With r²SCAN+rVV10, we obtain for AgCuZnGeTe4 [I-4] a mean onsite force constant of the silver atoms of 66 N/m, a mean onsite force constant of the copper atoms of 78 N/m, a mean onsite force constant of the zinc atoms of 73 N/m, a mean onsite force constant of the germanium atoms of 144 N/m and a mean onsite force constant of the tellurium atoms of 121 N/m.